- gaseous Ir(CO)(NH3), name: ammine(carbonyl)iridium: binary-encounter-Bethe (BEB) theory on Hartree-Fock orbitals with an ωB97M-V threshold (remark: not checked against measurements; Hartree-Fock's electronic state may differ from DFT's) maximum total EI cross section 12.7 Å², position of the maximum in the electron ionisation cross-section 76 eV
- H interstitial in amorphous InGaZnO4 (cooling rate 270 K/ps), hydroxyl on Ga and In (O–metal distances 1.95 and 2.29 Å in that order), charge -1, closest O to H outside the hydroxyl at 2.37 Å: DFT (r2SCAN) (remark: a learned potential made the glass; this method's wavenumbers just missed their lab check) harmonic O-H stretching frequency 3539 cm-1, bond length d(O-H) 0.974 Å, q_Bader(H) 0.54 e
- α-Al2O3, Ru at the Al position (Ru_Al), μ_tot(q = +2) = 3 μB, μ_tot(q = +1) = 2 μB: DD-r²SCAN (remark: such values missed their lab check) 0 K emission peak width (FWHM) for capture of a CBM electron by the +2 charge state 0.73 eV, 0 K emission peak width (FWHM) for capture of a VBM hole by the +1 charge state 0.72 eV
- one boron atom incorporated on the aluminum sublattice of NiAl at 4.2 Å below the Al/Ni-terminated (110) face: r²SCAN+rVV10 on rescaled rev-vdW-DF2 geometries (remark: the same calculation in rev-vdW-DF2 missed its lab check on pure metals) substitutional impurity formation energy (μ_B set by gaseous BH3 minus 3/2 H2, μ_Al by bulk solid Al) 1.25 eV
- reaction of HF2⁻ with GeH(GeH3)2-H (a germanium cluster model) in water that breaks the Ge–H bond, 2 additional explicit water molecules, 1 M etchant, direct pathway without adduct formation: r²SCAN-D4/SMD//B3LYP-D4 (remark: this method missed its lab check) Gibbs free energy of association of the separated reactants into the reactant complex at 25 °C 28.6 kJ mol⁻¹, activation free energy ΔG‡ for Ge–H scission with Ge–F bond formation and H transfer at 25 °C (referenced to infinitely separated reactants) 122.0 kJ mol⁻¹, Gibbs free energy change from the separated reactants to the product complex at 25 °C 20.5 kJ mol⁻¹
- reaction Hf(N(CH3)2)2(NH3)* → Hf(N(CH3)2)2(NH2)* + H* on Hf/N-terminated HfN(100): harmonic transition-state theory on optB88-vdW//rev-vdW-DF2 (remark: the same calculation in rev-vdW-DF2 missed its lab check on barriers; the program warned about an electronic state; the barrier may be too low, as DFT didn't follow the whole path) log10 of the forward rate constant in s⁻¹ at 200 °C 8.1, log10 of the forward rate constant in s⁻¹ at 300 °C 8.8, log10 of the forward rate constant in s⁻¹ at 400 °C 9.2, log10 of the reverse rate coefficient in s⁻¹ per surface site at 300 °C, for unit coverages of the reacting species 0.8
- tetragonal (P42/nmc) Hf0.5Zr0.5O2 with Mg on 3.12% of the cation sites and compensating vacancies on 1.56% of the O sites, clamped to the polar phase's (001) plane at -1% biaxial strain, in its own lowest orientation, one quasi-random Zr16Hf15MgO63 cell: DFT (r2SCAN) (remark: the same calculation in r2SCAN+rVV10 missed its lab check) ⟨ε^S⟩, static relative permittivity 61.9, static permittivity normal to the film at fixed strain, with its fourfold axis in the film's plane 93.3, lowest principal clamped static permittivity ε^S 18.6, intermediate principal static dielectric constant at constant strain 65.9, largest principal static ε_r at constant strain 101.2
- parallel-plate capacitor of wurtzite-type GaN(0001) with both Ir(111) plates grounded, 8 cation planes thick, fcc Ir strained to fit the film, abrupt single-domain model, at the interface that the polarization points away from: r²SCAN+rVV10 (remark: not checked against measurements) d(outermost film cations–first electrode plane) 2.70 Å, buckling Δz of the first electrode plane 0.15 Å, σ_Bader (electrode half next to the interface) 2.28 e/nm², mean Bader charge on the outermost nitrogen atoms of the film -1.40 e, maximum height of the film's N atoms above its outermost cation plane 0.63 Å
- Si vacancy with added 2 H near the interface of SiO2 on Si(001) (model 3), 3.4 Å deep in Si, measured from interface 1: DFT (r2SCAN) (remark: one site in one model; includes a wider rearrangement of the stack; not checked against measurements) binding energy (positive if bound) relative to 2 separate atoms of interstitial H 8.3 Å into the Si (Fermi level at the CBM of Si) 4.02 eV
- Sn_4 cluster on monolayer MoS2, putative global minimum, unreacted with the surface: r²SCAN+rVV10 (remark: this method missed its lab check) per-atom dissociation energy of the supported cluster into isolated adatoms 1.33 eV, energy cost of splitting off one atom as an isolated adatom 1.96 eV, binding energy per atom relative to free atoms (positive = bound) 2.52 eV, splitting energy into 2-atom + 2-atom adsorbed clusters 2.24 eV
- TiSi2 (space group Fddd, No. 70), O atoms randomly occupying interstitial sites, defect-to-lattice-site ratio 11.9:100: r²SCAN on PBEsol geometries (remark: the interstitials may not be on their most stable site; not fully relaxed) approximate relative contribution of titanium to the PDOS at E_F 80 %, approximate relative contribution of silicon to the PDOS at E_F 16 %, approximate relative contribution of oxygen to the PDOS at E_F 4 %
- the aqueous conversion of [Pb(NH3)4(H2O)]²⁺ (roughly square pyramidal, singlet) to [Pb(NH3)4]²⁺ (seesaw, singlet), balanced by liquid water: LC-ωPBE-D3(BJ)/SMD//B3LYP-D4 with no outer waters (remark: not checked against measurements) standard Gibbs free energy change at 25 °C -8.6 kJ mol⁻¹
- clean (0001) facet of Ru, reaction HexSH → C6H13S* + H* (by S-H scission; HexSH = hexanethiol), surface cell area 1.01 nm²: optB88-vdW//r²SCAN+rVV10 (remark: not checked against measurements) reaction energy before product desorption, relative to the separated reactants -3.25 eV
- cleavage of the Si–Ge bond by aqueous OH⁻ in the SiH2F-GeH3 cluster model of SiGe, associative pathway, 3 additional explicit waters, etchant concentration 1 mol/L: r²SCAN-D4/SMD//B3LYP-D4 (remark: this method missed its lab check) Gibbs free energy of association of the separated reactants into the reactant complex at 25 °C 33.5 kJ mol⁻¹, relative Gibbs energy of intermediate 1 (adduct, 25 °C, separated reactants = 0) -18.3 kJ mol⁻¹, Gibbs energy of the Si–Ge cleavage transition state (TS2) at 25 °C measured from the reactants at infinite separation -17.2 kJ mol⁻¹, ΔG(separated reactants → Int2) at 25 °C, with the bond cleaved and a new substituent on the central atom -31.1 kJ mol⁻¹, relative Gibbs energy of the third transition state (hydrogen transfer, 25 °C, separated reactants = 0) -35.9 kJ mol⁻¹, Gibbs free energy change from the separated reactants to the product complex at 25 °C -102.7 kJ mol⁻¹
- an O vacancy with added Cl near the interface of amorphous SiO2 on amorphous InGaZnO4, 6.4 Å into the amorphous InGaZnO4 from interface 1: DFT (r2SCAN) (remark: one site in one model; a nearby site is lower; a lower state of another sort isn't counted; a lower structure may be missing; not checked against measurements) energy required to remove the Cl atom to a free atom, with the Fermi level at the VBM of amorphous InGaZnO4 1.80 eV, binding energy of Cl relative to a free Cl atom (positive if bound), Fermi level at midgap of amorphous InGaZnO4 2.56 eV, binding energy with respect to atomic Cl (positive = exothermic binding) at E_F = E_C of amorphous InGaZnO4 3.32 eV
- gas-phase MoCl5···SiH(CH3)3 adduct formed prior to ligand exchange to MoHCl4 and SiCl(CH3)3, S = 1/2: PW6B95-D3(BJ)//ωB97X-D3(BJ) (remark: not checked against measurements) ΔH(298 K) relative to separated reactants -45.8 kJ mol⁻¹
- CCHCHCHCCCH2CO* dissociation into CH2CCCHCHCHC* and CO* on Rh(211): r²SCAN+rVV10//rev-vdW-DF2 (remark: the same calculation in rev-vdW-DF2 missed its lab check; the slab's lower magnetic state isn't used) E_a from the adsorbed reactant 0.42 eV
- gas-phase dissociative ionization e⁻ + InMe2(acac) → InMe2 + acac⁺ (rearranged) + 2 e⁻, acac: acetylacetonato: ωB97M-V//ωB97X-D3(BJ) (remark: not checked against measurements) thermochemical threshold at 0 K 12.40 eV
- 4H-SiC, B at the Si position neighboring Cl at the C position (B_Si–Cl_C), 4H, q = +2, Cs symmetry: RPBE at r²SCAN's lattice mean B–C distance (defect B to 3 C neighbours) 1.641 Å
- atomic O adsorbed on fluorinated bixbyite In2O3(111), with 10.1 F per nm², areal density of adsorbates: 0.56 nm⁻²: r²SCAN+rVV10 (remark: one of several forms of this termination; a bond of the surface opens) surface deformation energy 1.08 eV, ΔE_int of the deformed adsorbate and slab -2.85 eV, non-local van der Waals contribution to the adsorption energy -0.10 eV, ΔZPE of adsorption 0.08 eV, highest harmonic wavenumber of the adsorbate 893 cm-1
- extra carbon atom in an interstitial position near the SiO2/SiC(11-20) boundary (4H polytype), 0.9 Å into the 4H-SiC from interface 1, bonded to 1 C + 2 Si at charge +2, bonded to 1 C + 3 Si at charge -2, Fermi level at the VBM of 4H-SiC, against graphite: DFT (r2SCAN) (remark: one site in one model; the defect moves or rebonds away from this site; not checked against measurements) formation energy of the defect with charge q = +2 2.82 eV, formation energy of the defect with charge q = +1 2.55 eV
- Mo(110) with one threefold-site O atom per two top-layer Mo atoms (2×1 periodicity), surface Mo atom (bonded to H, 2 O and 10 Mo; 1.1 Å below the adsorbate-free surface's top heavy atom) beside reacted SiH3(NMe2) (split into C2H8NSi (on Mo and O) and H (on Mo)), adsorbed at an areal density of 0.89/nm²: r²SCAN on r²SCAN+rVV10 geometries (remark: other products may be lower) Bader charge on Mo in the ground state 0.63 e, Bader charge of Mo with the core hole (hole charge included) 0.18 e
- wurtzite GaN alloyed with Li and P at 4.17% and 4.17% of the cation sites, respectively, cell and ions relaxed to zero stress, single Ga44Li2P2N48 SQS cell: hybrid DFT (HSE06) (remark: the same calculation in r2SCAN+rVV10 missed its lab check) optical dielectric constant normal to the c-axis 5.03, optical dielectric constant along the c-axis 5.16
- clean (0001) facet of Co, reaction Ru(EtCp)2 → C14H17Ru* + H* (by C-H scission; Ru(EtCp)2 = bis(ethylcyclopentadienyl)ruthenium) at a full inhibitor layer of acetylacetone (enol) (bound by Hacac → C5H7O2* + ½ H2; 2.7 per nm²), surface cell area 1.47 nm²: r²SCAN+rVV10 (remark: the inhibitors move aside, over an unknown barrier) transition-state C–H distance (reacting atoms) 1.75 Å, transition-state H–Co distance (reacting atoms) 1.57 Å, transition-state C–Co distance (reacting atoms) 2.27 Å